## intermetallic MgYNi4 (F-43m, cubic)
LDA results
cell volume per atom: 13.2 A^3/atom